Calculated properties

| compound | system | theory | remark | A_iso(²⁵Mg) [MHz] | ²⁵Mg axial hyperfine parameter b (A∥ = a + 2b) [MHz] |
|---|---|---|---|---|---|
| periclase (magnesia) | Ga–vacancy complex (Ga_Mg–V_Mg), charge +1, spin 1, about C2v symmetry, nucleus: Mg with 6 O at 2.06 to 2.14 Å, 2.14 Å from the atom with the most spin, mean of 4 alike | PBEsol on HSE06 geometries | the isotropic part lacks core polarization | 0.95 | -0.05 |